Simulation summary

zero-bias MIM junction of FE Hf0.5Zr0.5O2(001) (Pca2_1) with Mo(110) on both sides, 8 cation planes thick, ordered alloy, bcc Mo strained to fit the film, abrupt single-domain model, polarization counted from cubic fluorite, with 1/2 N added for each outermost cation at its top interface, polarized away from the top interface, at the interface that the polarization points away from / r2SCAN+rVV10 (remark: not checked against measurements) / areal density of contacts from the film's Hf to the electrode's Mo 11.4 per nm² / shortest length of contacts from the film's Hf to the electrode's Mo 3.00 Å / mean length of contacts from the film's Hf to the electrode's Mo 3.46 Å / areal density of contacts from the film's Zr to the electrode's Mo 10.1 per nm² / shortest length of contacts from the film's Zr to the electrode's Mo 3.06 Å / mean length of contacts from the film's Zr to the electrode's Mo 3.36 Å